Simulation summary

Crystal	Symmetry	System	Method	Remark	Result
tetragonal Ta1 V7	I4/mmm, tetragonal	-	r2SCAN	-	cell volume per atom 13.9 Å³ per atom
fcc Ar	Fm-3m	-	MN15-L	doubtful	hole eff. mass (directional harmonic avg.) 3.435 m₀
trigonal O6 Se2 Zr1	P-3m1, trigonal	(0001) plane strained biaxially by -1.5%	rev-vdW-DF2	-	hole eff. mass (directional harmonic avg.) 1.884 m₀; ΔE vs. the undeformed cell 4.077 meV atom⁻¹; mean in-plane stress σ_∥ (positive = tensile) -2.608 GPa
tetragonal Al5 Pt2 Ti1	I4/mmm, tetragonal	-	HSE12	-	density of states within about 0.2 eV of the Fermi energy 0.243 states/eV per atom
triclinic Al5 As1 Ga1 N5	P1, triclinic	-	r2SCAN	-	cell volume per atom 12.2 Å³ per atom
orthorhombic Ag2 S4 Sn1 Sr1	I222, orthorhombic	-	HSE06	-	computed smallest valence-to-conduction band gap at the same k-point 2.026 eV
rhombohedral Ga1 N1 V6	R-3, rhombohedral	-	PBEsol+DMFT	-	largest screened d-shell local moment in the paramagnetic phase 0.272 μB; largest unscreened (instantaneous) d-shell local moment 1.894 μB; quasiparticle mass enhancement 1.386
rhombohedral B3 Ba1 Ca3 Li1 N6	R-3m, rhombohedral	using the LiBaSr3B3N6 cell parameters	HSE06	-	computed electronic band gap 3.28 eV